First-principles data

vysotskite (PdS) (space group P42/m), Cd substituting for Pd (site 2 of 3), 1 in 16 / PBEsol / substitution energy E$_{sub}$ 0.29 eV
Zr2NiSi2 (space group C2/m) / PBEsol (remark: without LO-TO splitting) / highest phonon wavenumber at q = 0 (without LO–TO splitting) 421 cm-1
TaMn$_{5}$Al$_{4}$ (space group P4/mmm), Cu$_\text{Mn}$ center (site 2 of 3), sublattice concentration 1/20 / r2SCAN / unit-cell parameter a 3.058 angstrom / average of the 14 shortest interatomic distances from the doping site 2.806 angstrom
SrZnO2 (space group R-3m), S substituting for O, 1 in 14 / r2SCAN / substitution energy E$_{sub}$ 1.92 eV
CsRbOsO4 (space group I-4) / r2SCAN / electron band mass 3.29 m₀
CuSn4 (space group P4/nbm), (100) surface, 9.4 Å film / PBEsol / calculated band gap 0.00 eV
MoMnGaC (space group P63mc), Si substituting for C, 1 in 8 / MACE-MPA-0 (machine-learned potential) / substitution energy E$_{sub}$ 1.36 eV
Hf4SiN2 (space group Cmcm), Al substituting for Si, 1 in 4 / r2SCAN / unit-cell parameter a 3.349 angstrom / lattice parameter b 10.90 angstrom / c 11.33 angstrom / average of the 6 shortest interatomic distances from the doping site 2.700 angstrom / relative change in volume per atom 0.715 %